1. BiS6Sb3 [P21/m, monoclinic]: PBEsol avg. NN distance (S) 2.584 Å
2. Cu2GaBSe2S2 [Ama2]: r²SCAN avg. NN distance (S) 1.979 Å
3. KSSe3SiY [P21, monoclinic]: HSE06 avg. NN distance (S) 2.123 Å, avg. NN distance (Se) 2.257 Å
4. Li2TlAsSe3S [Cm]: PBEsol avg. NN distance (S) 2.192 Å, avg. NN distance (Se) 2.346 Å
5. Al4In4SSe7 [Pm, monoclinic]: r2SCAN+rVV10 avg. NN distance (S) 2.330 Å, avg. NN distance (Se) 2.357 Å
6. Cs2SeTeS [Cc]: HSE06 avg. NN distance (S) 2.210 Å, avg. NN distance (Te) 2.585 Å
7. ZrS3 [P21/m]: r2SCAN+D3(BJ) avg. NN distance (S) 2.241 Å
8. KYSiSe2S2 [P21]: HSE06 avg. NN distance (S) 2.116 Å, avg. NN distance (Se) 2.259 Å
9. Ag2BaGeSSe3 [Cm, monoclinic]: r²SCAN avg. NN distance (S) 2.222 Å, avg. NN distance (Se) 2.361 Å
10. KS4Sn2 [Cm, monoclinic]: HSE06 avg. NN distance (S) 2.382 Å
11. Nb2S5Se2Sn2Te [Cm, monoclinic]: r2SCAN+rVV10 avg. NN distance (S) 2.447 Å, avg. NN distance (Te) 2.749 Å
12. BaTa2Se3S3 [Cm]: HSE06 avg. NN distance (S) 2.404 Å, avg. NN distance (Se) 2.395 Å